Crystal & Case & Method & Remark & log10(rate/s⁻¹) per free site from the gas at 1 Torr, 200 °C & log10(rate/s⁻¹) per free site from the gas at 1 Torr, 300 °C & log10(rate/s⁻¹) per free site from the gas at 1 Torr, 400 °C & lg(k/s⁻¹), adsorbed state → TS, at 100 °C & lg(k/s⁻¹), adsorbed state → TS, at 200 °C & lg(k/s⁻¹), adsorbed state → TS, at 300 °C \\
\hline
α-cristobalite SiO2(101) with 4.9 single silanols per nm² & reaction O-HfCl3* + iPrOH → O-HfCl2(OiPr)* + HCl (co-reactant's ligand exchange; following O-H* + HfCl4 → O-HfCl3* + HCl; the grafted Hf is bonded to one O and one OH of the surface), 1.63 nm² cell & transition-state theory on HSE06-D3(BJ)//r2SCAN+rVV10 & r2SCAN+rVV10 missed its lab check on barriers; the products lie above the transition state & 2.4 & 2.0 & 1.8 & 1.2 & 3.7 & 5.3 \\